crystal  system  theory  remark  result
amorphous indium gallium oxide (In:Ga = 1:2) with self-trapped holes forming a peroxide defect of charge +2  on atoms up to a few Å from an O site at the VB top, whose original bonds to Ga measured 1.85, 1.89 and 1.92 Å, Fermi level at the CB bottom, compared with the defect-free film  HSE06  a learned potential made the glass; not checked against measurements, and a related check on crystals missed; one site in one model  formation energy in charge state +2 3.51 eV
Al(CH3)F adsorbed on Rh(211)  -  optB88-vdW//rev-vdW-DF2  the same calculation in rev-vdW-DF2 missed its lab check; some starts fell apart, so it may be short-lived  E_f (vs. Al(s), CH₄(g), HF(g), H₂(g)) -2.95 eV